Calculated properties

Pnma copper antimony disulfide (001)/I4mm PZT 50/50 (110) [perovskite (100)] by r2SCAN+rVV10 with HSE06 band edges => band offset VBM(CuSbS2) − VBM(Pb2ZrTiO6) 1.51 eV
indium(101)/MgB-terminated aluminium diboride-type magnesium diboride (10−14) interface by r2SCAN+rVV10 => reversible work per unit area to separate the interface into two free surfaces 1.45 J m-2, adhesion energy Wad (capped at twice the metal's surface energy) 1.03 J m-2, contact angle 0 °, metal–substrate distance 1.74 Å
BiBrTe on GaSe by r2SCAN+rVV10 => binding energy between the layers 11.59 meV/Å^2, d_int 3.612 Å, interfacial dipole step ΔV 0.022 eV
I-42d silica(100) contacted by P21/m zirconium tritelluride (001) by r2SCAN+rVV10 with HSE06 band edges (remark: this method failed a lab check: a barrier's change between two metals on one substrate) => n-type SBH 2.84 eV, p-type SBH 4.99 eV
crystalline Hf3Mo on amorphous Al2O3 with 7 O/nm² between them by r2SCAN with HSE06 band edges (remark: a learned potential made the glass; doubtful) => p-type SBH 4.904 eV
amorphous Ga0.6Lu0.4O1.5 on 4H-SiC by r2SCAN with hybrid band edges (remark: a learned potential made the glass) => band offset VBM(4H-SiC) − VBM(Ga0.6Lu0.4O1.5) 2.205 eV
P63/mmc carbon(0001) on a P21/c BaO2H2(001) substrate by r2SCAN+rVV10 => shortest film–substrate distance 3.00 Å, interface dipole barrier -0.08 eV
Ni(001) on HfGeO4(001) (scheelite structure) by r2SCAN+rVV10 with HSE06 band edges => n-type SBH 2.07 eV